Computed values

| Crystal | System | Functional | Remark | As 3d core-level shift relative to the mean binding energy inside defect-free In0.5Ga0.5As [eV] |
|---|---|---|---|---|
| Al2O3 on the As-terminated In0.5Ga0.5As(001) surface | As atom (bonded to 1 Al at 2.43 Å, 1 Ga at 2.44 Å and 1 In at 2.61 Å; 4.5 Å from the defect's centre; 1.0 Å into the In0.5Ga0.5As from the interface) at an As dangling bond (backed by one Al, one Ga and one In) (charge -1; 0.8 Å into the In0.5Ga0.5As from the interface) in a stack | HSE06 ΔSCF | atoms' shifts narrowly missed their lab check; one small model of the interface; the alloy is an ordered stand-in | -0.90 |